With r²SCAN+U shifted to the HSE06 gap, we obtain for Fr3VOF5 (space group I4mm, #107) a static refractive index n(0) of 1.61, a high-frequency dielectric constant ε∞ of 2.60, an optical constant n at 589 nm of 1.63, a long-wavelength birefringence of 0.104, a birefringence at a wavelength of 589 nm of 0.113 and a constringence of 60.

With r²SCAN, we obtain for Sr2ZnIn (space group Fm-3m, #225) an imaginary part of the interband dielectric function at 3 eV of 4.4 and an imaginary part of the interband dielectric function at 5 eV of 5.9.

With HSE06, we obtain for CaCuO2 (space group Cmcm, #63) a calculated direct band gap of 3.65 eV.

With r²SCAN, we obtain for Sc4Ni5Zn (space group P4/mmm, #123) a spectral reflectance R(λ) at 450 nm of 40 %, a spectral reflectance R(λ) at 550 nm of 39 %, a spectral reflectance R(λ) at 633 nm of 45 % and a spectral reflectance R(λ) at 650 nm of 46 %.

With r²SCAN+U+rVV10, we obtain for CsCu2TcBr8 (space group C2/m, #12) a minimum Cu–Br interatomic distance of 2.34 Å, a minimum Tc–Br interatomic distance of 2.51 Å and a minimum Cs–Br interatomic distance of 3.65 Å.

With r²SCAN+U, we obtain for Tl2NiHfO6 (space group R3, #146) a mean-field ordering temperature of 4.3 K and a Weiss constant θ of -4.6 K.

Calculations on C40H28O2P2 (space group P-1, #2) with r²SCAN+rVV10 yield a conduction-band density-of-states effective mass of 6.4 m0, a Nc at 300 K of 4.1e+20 cm⁻³, an E_CB2 − E_CB1 of 0.80 eV, an effective mass (holes) of 16 m0, a mdh* of 9.8 m0 and a valence band effective density of states Nv at 300 K of 7.7e+20 cm⁻³.

With r²SCAN, we obtain for CrMnPt2 (space group Pmmm, #47) a rigidity modulus of 105 GPa, a Young's modulus (Y) of 265 GPa, a Poisson ratio (ν) of 0.26, a calculated density of 14.2 g/cm³, an incompressibility K of 187 GPa and an elastic anisotropy (universal index) of 0.39.

Calculations on RbCrSnCl6 (space group P312, #149) with HSE06 yield a calculated bandgap of 2.74 eV.

With r²SCAN, we obtain for Y2MnRh4P3 (space group P-4m2) (remark: metallic, and in good metals electrons carry most of the heat) a B/G ratio of 2.60, a longitudinal speed of sound of 5.77 km s⁻¹, a vt of 2.91 km s⁻¹, a Debye velocity of 3.26 km s⁻¹, a Debye temperature of 385 K and a minimum lattice contribution to the thermal conductivity of 1.0 W/(m·K).

With r²SCAN, we obtain for Hf2Nb4Ga3C3 (space group C2/c) an atomic volume of 14.9 Å³/atom.

With r²SCAN, we obtain for CuAu6 (space group R-3m, #166) an imaginary part of the interband dielectric function at 0.5 eV of 17, an imaginary part of the interband dielectric function at 0.75 eV of 4.6, an imaginary part of the interband dielectric function at 1 eV of 2.0, an imaginary part of the interband dielectric function at 1.25 eV of 1.0, an imaginary part of the interband dielectric function at 1.5 eV of 1.3 and an imaginary part of the interband dielectric function at 2 eV of 4.3.

Calculations on MgTi2Co3 (space group P4/mmm) with r²SCAN yield a C11 of 240 GPa, a C12 of 76.1 GPa, a C13 of 53.7 GPa, a C33 of 176 GPa, a C44 of 83.7 GPa and a C66 of 88.5 GPa.

With r²SCAN, we obtain for Ta4Nb5W2 (space group P-1, #2) a Ta 5d contribution to N(EF) in states per eV per Ta atom of 1.01, a Nb 4d contribution to N(EF) in states per eV per Nb atom of 0.98 and a W 5d contribution to N(EF) in states per eV per W atom of 0.68.

Calculations on BaIrIn4 (space group Pmma, #51) with r²SCAN yield a barium electric field gradient (Vzz) of -7.33 ×10²¹ V/m², an asymmetry parameter η of the Ba EFG tensor of 0.64, a size of the Ba NMR quadrupolar coupling CQ of 41.8 MHz and a highest Ba NQR frequency of 22.3 MHz.

With r²SCAN, we obtain for SrMg9Pd3 (space group C2/m, #12) a formation energy of -0.36 eV/atom.

Calculations on K2MnZr2Se6 (space group C2/m) with HSE06 yield a calculated bandgap of 1.78 eV.

With r²SCAN shifted to the HSE06 gap, we obtain for AlTiTaO6 (space group P4_2nm, #102) a static refractive index n(0) of 2.18, a high-frequency dielectric constant ε∞ of 4.75, an optical constant n at 589 nm of 2.25, a long-wavelength birefringence of 0.136, a birefringence at a wavelength of 589 nm of 0.145 and a constringence of 24.

With r²SCAN, we obtain for Er2NiSn6 (space group Cmmm, #65) an imaginary part of the interband dielectric function at 3 eV of 18 and an imaginary part of the interband dielectric function at 5 eV of 7.8.

Calculations on Cs2LiAlCl6 (space group P-3m1, #164) with r²SCAN+rVV10 yield an electron effective mass of 0.67 m0.

With r²SCAN, we obtain for W2Pd3Pt (space group Pmm2, #25) a C44 of 169 GPa, a C55 of 76.1 GPa and a C66 of 156 GPa.

With r²SCAN+U+rVV10, we obtain for RbMnSnBr5 (space group C2/c, #15) a splitting between the top valence band and the next same-spin band of 0.48 eV.

With r²SCAN, we obtain for HgCr2Se4 (space group Fd-3m, #227) a C11 of 95.6 GPa, a C12 of 60.6 GPa and a C44 of 36.5 GPa.

With r²SCAN+rVV10, we obtain for Cs2Tb6N2Te7 (space group C2/m, #12) a conduction-band density-of-states effective mass of 0.69 m0, a Nc at 300 K of 1.4e+19 cm⁻³, an E_CB2 − E_CB1 of 0.19 eV, an effective mass (holes) of 0.36 m0, a mdh* of 0.54 m0 and a valence band effective density of states Nv at 300 K of 9.9e+18 cm⁻³.

Calculations on CuNiTeO6 (space group P42nm) with r²SCAN+U yield a bulk resistivity times mean free path along the axis where the product is largest of 720 ×10⁻¹⁶ Ω m² and a current spin polarization of -100 %.

Calculations on Y2Ag3 (space group I4/mmm, #139) with r²SCAN yield a bulk elastic modulus of 77 GPa.

Calculations on LaBiO2Se (space group P2_1/m, #11) with r²SCAN shifted to the HSE06 gap+SOC yield a direct absorption onset at α = 1 μm⁻¹ of 2.88 eV, a calculated energy difference ΔE (absorption onset minus band gap) of 0.18 eV, a direct absorption onset at α = 10 μm⁻¹ of 3.05 eV, an α at 589 nm (direct transitions only) of 0.00 per μm and an ideal solar conversion efficiency of a 0.5 micron thick PV cell without phonon-assisted absorption of 5.7 %.

Calculations on Cu6ZnSi (space group P-6m2, #187) with r²SCAN yield a λ_dip (reflectance) of 440 nm and a R at the reflectance dip of 48 %.

With r²SCAN+U, we obtain for K2Mn3V2O8(CO3) (space group P6_3/m, #176) a maximum integrated spin magnetization within an atomic sphere of 4.17 μB.

With r²SCAN, we obtain for Ta2Cr2C3 (space group C2/m, #12) a C44 of 147 GPa, a C55 of 120 GPa, a C66 of 219 GPa, a C15 of -15.2 GPa, a C25 of -38.1 GPa and a C35 of -16.7 GPa.

With r²SCAN, we obtain for Pd2TeO6 (space group P4_2/mnm, #136) a spectral reflectance R(λ) at 450 nm of 27 %, a spectral reflectance R(λ) at 550 nm of 23 %, a spectral reflectance R(λ) at 633 nm of 37 % and a spectral reflectance R(λ) at 650 nm of 43 %.

With r²SCAN, we obtain for Sc3O (space group R-3c) (remark: metallic, and in good metals electrons carry most of the heat) a carrier thermal conductivity at 300 K according to the Wiedemann–Franz law of 7.6 W/(m·K), a B/G ratio of 2.18, a longitudinal speed of sound of 6.51 km s⁻¹, a vt of 3.47 km s⁻¹, a Debye velocity of 3.88 km s⁻¹, a Debye temperature of 443 K and a minimum lattice contribution to the thermal conductivity of 1.1 W/(m·K).